First-principles data

Task: estimate the rev-vdW-DF2 result for a neutral native selenium interstitial in LaSnSe in I4/mmm (30-atom cell, from the pure elements) (remark: doubtful: it includes the strain energy of another functional's geometry).
Answer: formation enthalpy -0.16 eV

Q: What does mBEEF give for Pd₆Au₅In in Immm?
A: The density of states N(E) averaged over approximately E_F ± 0.4 eV is 0.475 states/eV per atom.

Q: What does SevenNet-0 (machine-learned potential) give for lanthanum-site zirconium in Na₂LaBiTe₄ in P2/m (1 in 4)?
A: The substitution energy is 1.78 eV.

Q: What does r²SCAN give for ordered Sc₂Te₀.₇₅S₀.₂₅ in I4mm?
A: The density of states N(E) averaged over approximately E_F ± 0.4 eV is 0.777 states/eV per atom.

Task: estimate the DFT-LDA result for MoRh₆Sn in P4/mmm.
Answer: density of states N(E) averaged over approximately E_F ± 0.4 eV 0.755 states/eV per atom

Q: What does PET-OMat-S (machine-learned potential) give for the (110) surface of AgAuPdSn in F-43m (18.4 Å film) (remark: doubtful: the cells may differ in a second way, such as a distortion that only some of them made, so their differences needn't come from the stated change)?
A: The surface energy σ is 0.63 J m-2.

Task: estimate the r²SCAN result for the neutral lithium vacancy in Na₂LiRhH₆ in P-3m1 (60-atom cell, from the pure elements).
Answer: formation enthalpy 4.35 eV

Q: What does WC give for LaZnAl in C2/m?
A: The density of states N(E) averaged over approximately E_F ± 0.4 eV is 0.603 states/eV per atom.